First-principles data

PBEsol on HSE06 geometries predicts that the phosphorus-hydrogen pair (P_Si–H_i) in beta-Si3N4 (charge -1, spin 1/2, about C1 symmetry, nucleus: N with 3 Si at 1.72 to 1.74 Å, 3.0 Å from the atom with the most spin) (remark: this charge is never the stable one) has an isotropic hyperfine parameter A_iso of ¹⁴N of 3.86 MHz, a ¹⁴N dipolar HFCC A_dip (A∥ = A_iso + 2A_dip) of 1.92 MHz, a quadrupolar coupling constant CQ for nitrogen-14 of -2.26 MHz and a ∫(ρ↑ − ρ↓) dV over the atom's Voronoi cell of 0.046 electrons.